## Cl2 Hg1 O2 Pb1 Sn1 (Cm)
RPA@r2SCAN results
remark: doubtful: the cell and its end members may not have kept one structure
energy relative to the composition-weighted average of Pb2HgO2Cl2 and Sn2HgO2Cl2 in their C2/m forms: -7.953 meV per atom